{"formula": "wz-AlN:Mg,Sn with 8.33% Mg and 8.33% Sn as percentages of all cation sites", "case": "stress-free, one quasi-random Al40Mg4Sn4N48 cell", "xc": "r²SCAN", "longitudinal wave velocity along the c axis at constant electric displacement [km s⁻¹]": 9.97}
{"formula": "wz-GaN:Mg,Hf with 8.33% Mg and 8.33% Hf as percentages of all cation sites", "case": "(0001) film at -2% biaxial strain, one quasi-random Ga40Mg4Hf4N48 cell", "xc": "r2SCAN+rVV10", "remark": "not checked against measurements", "longitudinal wave velocity along the c axis at constant electric displacement [km s⁻¹]": 7.58}